{"compound": "SrNi2Ge", "space_group": "P63/mmc", "system": "averaged over orientations, single crystal with fully diffuse surfaces", "method": "r2SCAN + spin-orbit coupling + a Boltzmann size-effect model", "remark": "not checked against measurements; its bulk resistivity comes from a calculation that missed its lab check", "resistivity of a 5 nm wide square wire at 295 K [μΩ cm]": 142, "resistivity of a 10 nm wide square wire at 295 K [μΩ cm]": 87.4, "resistivity of a 20 nm wide square wire at 295 K [μΩ cm]": 60.7, "resistivity of a 50 nm wide square wire at 295 K [μΩ cm]": 45.8}
{"compound": "orthorhombic PtMo", "space_group": "Pmma", "system": "J ⟂ [010] within the (101) surface plane, single crystal, Fuchs-Sondheimer-type diffuse surfaces with p = 0", "method": "r2SCAN + a Boltzmann size-effect model", "remark": "not checked against measurements; its bulk resistivity comes from a calculation that missed its lab check", "resistivity of a 5 nm wide square wire at 295 K [μΩ cm]": 56.5, "resistivity of a 10 nm wide square wire at 295 K [μΩ cm]": 40.8, "resistivity of a 20 nm wide square wire at 295 K [μΩ cm]": 32.7}